First-principles data

At the DFT-PBEsol level, AlB2-type BaGa₂ shows a density of states within about 0.4 eV of the Fermi level of 0.617 states/eV per atom.
At the DFT-PBEsol level, a La₅IrGa₂(010) slab (Pbam) (18.1-Å-thick slab) shows a calculated band gap of 0.0 eV.
According to DFT-r2SCAN, a neutral Pt antisite on the Rh site (site 2 of 3) in MnRh₆Pt (Pmmm) (32 atoms per supercell) has a mean outward shift of the defect site's first shell of neighbours of 0.017 Å and a largest shift of a host atom of 0.020 Å.
At the MS-B86bl level, HfCoAl (P31m) shows a density of states within about 0.4 eV of the Fermi level of 0.672 states/eV per atom.